DFT results

Within r²SCAN ΔSCF, a metal with a share of the trapped electrons at interstitial H (charge -1; with two electrons trapped on metals) in amorphous InGaZnO4 (cooled at 3 K/ps) (remark: not checked against measurements; a learned potential made the glass; most sites may ionize in a larger cell; some sites aren't minima in HSE06; most sites include a lasting rearrangement of the glass; most sites are probably less stable than at charge +1) is found to have a 1σ width of the In 3d core-level shift (CLS) distribution for the 33 sites where that species is In of 0.31 eV.

Within HSE06 ΔSCF on r²SCAN geometries, the nearest metal to an H on metal at interstitial H (charge -1) in amorphous multicomponent oxide with In, Ga and Zn cations in a mole ratio of 3:2:1 (remark: not checked against measurements; a learned potential made the glass; some sites aren't minima in HSE06; some sites include a lasting rearrangement of the glass; most sites probably have a lower form) is found to have a 1σ width of the In 3d core-level shift (CLS) distribution for the 16 sites where that species is In of 0.35 eV.